Computed values

1. anatase (TiO2), Bi incorporated on the Ti sublattice (Bi_Ti), charge 0, spin 1/2, about D2d symmetry, nucleus: O with 3 Ti at 1.93 to 1.95 Å, 4.83 Å from the atom with the most spin, mean of 4 alike: r²SCAN on HSE06 geometries (remark: this charge is never the stable one) eQV_zz/h at the ¹⁷O nucleus -1.28 MHz, atomic spin population (Voronoi partitioning) 0.007 electrons
2. monoclinic ZrO2, Ti incorporated on the Zr sublattice neighboring Mg incorporated on the Zr sublattice (Ti_Zr–Mg_Zr), charge -1, spin 1/2, about C1 symmetry, nucleus: O with 3 Zr at 2.06 to 2.22 Å, 2.62 Å from the atom with the most spin: PBEsol on HSE06 geometries (remark: this charge is never the stable one; the sign means little, as η is near 1) eQV_zz/h at the ¹⁷O nucleus -1.84 MHz
3. InGaZnO4 in P2/m, monoclinic, N in an interstitial position (N_i), Ga and Zn ordered in rows, charge 0, spin 1/2, about Cs symmetry, nucleus: O with 1 N at 1.34 Å and 2 In at 2.15 Å, 1.34 Å from the atom with the most spin: r²SCAN on HSE06 geometries (remark: the sign means little, as η is near 1) eQV_zz/h at the ¹⁷O nucleus 10.5 MHz
4. θ-Al2O3 in C2/m, monoclinic, Si incorporated on the Al sublattice neighboring Si incorporated on the Al sublattice (Si_Al–Si_Al), charge -1, spin 1/2, on the Al site with 4 O at a mean 1.77 Å and the Al site with 6 O at a mean 1.93 Å, about Cs symmetry, nucleus: O with 1 Si at 1.70 Å and 2 Al at 1.82 to 1.88 Å, 1.7 Å from the atom with the most spin, mean of 2 alike: r²SCAN on HSE06 geometries (remark: this charge is never the stable one) eQV_zz/h at the ¹⁷O nucleus 3.34 MHz, atomic spin population (Voronoi partitioning) 0.084 electrons